DFT results

Within RPBE//rev-vdW-DF2, CO adsorbed on silicon-terminated RhSi(011) with the MnP structure (lattice axes b < a < c) and a precoverage of 2.5 Cl per nm² (1.58 nm² surface supercell) (remark: the same calculation in rev-vdW-DF2 missed its lab check on clean surfaces) is found to have an adsorption energy, with more negative values meaning stronger binding of -0.84 eV and a change in adsorption energy relative to the clean surface (positive = weaker binding) of -0.03 eV. Within PBE0-D4//rev-vdW-DF2, gaseous AgC10H17N2 in the saturated vapor over solid Ag4(C10H17N2)4 (C10H17N2 has SMILES CC1(C)CC2CC(C)(C)[N-]C2=N1) (molecular crystal, space group Fddd, 2 formula units per primitive cell, an ordered model of a disordered crystal) (remark: the same calculation in rev-vdW-DF2 missed its lab check on differences between like compounds; melting and decomposition are ignored; this method overstates metal-organics' vapor pressures, on average over tenfold) is found to have a mole fraction in the saturated vapor at a total pressure of 1 Torr of 1.5e-14. The band of the antisymmetric Si-O stretch of O bonded to two Si (one mode per cell) at the reacting site after the step O-H* + SiMe3(NMe2) → O-SiMe3* + HNMe2 on α-cristobalite SiO2(101) with 4.9 single silanols per nm² (1.6 nm² cell) was studied in r²SCAN+rVV10 (remark: the product may have lower forms), where its average bond length for the stretching mode equals 1.626 angstrom and its Cartesian IFC between the bonded atoms in the bond direction equals 25.6 eV/Å². An N atom (bonded to 4 Si at 1.78 to 1.95 Å; 3.5 Å from the defect's centre; 3.5 Å into the amorphous Si3N4 from the interface at the metal face (0001) of Al0.25Ga0.75N) at an N vacancy (charge +3; 5.3 Å into the amorphous Si3N4 from the interface at the N face (000-1) of Al0.25Ga0.75N) in a stack of slab of Al0.25Ga0.75N with Si3N4-covered polar faces was studied in PBEsol ΔSCF on HSE06 geometries (remark: atoms' shifts narrowly missed their lab check; one small model of the interface; includes a wider rearrangement of the stack; atoms move off their sites; includes this model's interface dipole), where its shift in the nitrogen 1s core-electron binding energy from its mean inside the pristine Al0.25Ga0.75N equals 2.31 eV, its N 1s initial-state shift with respect to the average binding energy in the interior of the Al0.25Ga0.75N without the defect equals 1.91 eV and its total N 1s BE shift minus its initial-state part (ref. mean line inside defect-free Al0.25Ga0.75N) equals 0.40 eV. Within HSE06-D3(BJ)//r²SCAN+rVV10, the reaction SiH2CH3* + H* → SiH2* + CH4(g) (elimination from an adsorbed fragment; the group's CH3 leaves with the other site's H) at neighbouring atoms of two dimers in one row (Ge-SiH2CH3 and Ge-H) on otherwise H-passivated Ge(001)-2×1 surface (surface cell area 2.56 nm²) (remark: not checked against measurements; a lower path may exist; a spin crossing wasn't calculated; a state with two lone dangling bonds may have a lower, spin-polarized form; other bonds change too; the path's product lies well above the lowest) is found to have an Eb,rev referenced to the adsorbed products of 1.13 eV. Within rev-vdW-DF2 on r²SCAN+rVV10 geometries, one B atom on a free-standing hexagonal BN monolayer with one N atom and its three nearest neighbours removed and each of the 6 pore-edge atoms saturated by one H (in its as-landed position) (remark: bonds of the sheet break open) is found to have a M_tot (spin) of 1 μ_B. Within HSE06-D3(BJ)//r²SCAN+rVV10, the reaction Br* + H* → HBr(g) (recombinative desorption) at facing atoms of two dimer rows (Si-Br and Ge-H) on otherwise clean Si(001)(2×1) (2.36 nm² surface cell) (remark: r2SCAN+rVV10 missed its lab check on barriers; a state with two lone dangling bonds may have a lower, spin-polarized form; no saddle was found) is found to have an activation energy of 2.33 eV. perovskite SrTiO3 with 1 Ba for Sr and 1 Hf for Ti in 8 formula units (one quasi-random cell, stress-free, space group R3) was studied in r²SCAN+rVV10 (remark: not checked against measurements), where its computed Eg equals 2.6 eV. Within HSE, Cd on Sn's site in rutile SnO2 (P42/mnm) (net spin 1 μB at charge -1 and 0 μB at charge -2) (remark: from an extrapolated curve; such barriers missed their lab check, and real ones can be far lower) is found to have a classical barrier for hole capture at charge state -2 (configuration-coordinate diagram) of 0.22 eV. Within HSE06 on r²SCAN+rVV10 geometries, m-phase HfO2 (P21/c) containing barium at 6.25% and tungsten at 6.25% of all cations (cell and ions relaxed to zero stress, single Hf28Ba2W2O64 SQS cell) (remark: not checked against measurements) is found to have a computed Eg (counting any defect levels) of 3.9 eV. Within HSE06-D3(BJ)//r²SCAN+rVV10, the etch reaction FeCl2(s) + HI(g) → FeClI(g) + HCl(g) of FeCl2 in its bulk form (C2/m) (remark: only r2SCAN+rVV10 has a lab check's verdict) is found to have a ΔE_overall per atom removed of 2.10 eV. Si3H8* → SiH3SiH2* + SiH3* on F-precovered, Si-terminated Mo3Si(110) (14.8 F/nm²) (1.35 nm² surface supercell) was studied in harmonic transition-state theory on optB88-vdW//rev-vdW-DF2 (remark: the same calculation in rev-vdW-DF2 missed its lab check on clean surfaces' barriers; the layer has a lower arrangement that the search missed; the surface itself rearranges; counts from the reactant's rearranged layer; the top may be too high, as its layer is in a higher form than the reactant's; may include a further rebuilding of the surface; the barrier may be too low, as DFT didn't follow the whole path; an earlier saddle may be higher), where its log10 of the reactive uptake coefficient at 300 °C, excluding site blocking by the layer equals -29.9.